DFT results

Compound & Case & Method & Remark & Result \\
\hline
cyclo-C(CH$_2$CH$_3$)CH$_2$CH$_2$CH$_2$CHCH adsorption structure on Ru(10$\bar{1}$5) & - & rev-vdW-DF2 & - & Bader charge on the adsorbate (net) -0.27 e; adsorption-induced work function shift Δφ for a surface area of 1.35 nm² per adsorbate -0.70 eV; harmonic ν$_{max}$ of the adsorbate 3036 cm-1 \\
threefold-coordinated Si atom with one dangling bond and three O neighbours, near the interface between SiO$_2$ and Si$_{0.5}$Ge$_{0.5}$(001) strained to the Si lattice & 3.6 Å into the amorphous SiO2 from interface 2, total charge 0, reaction: Si• + H2O → Si-OH + H & r2SCAN+rVV10 & one path at one site in one model; an end point may not be fully relaxed; the path dips below its start; not checked against measurements & initial-state energy on the reaction path, measured from the bare neutral dangling bond and isolated H$_2$O -0.50 eV \\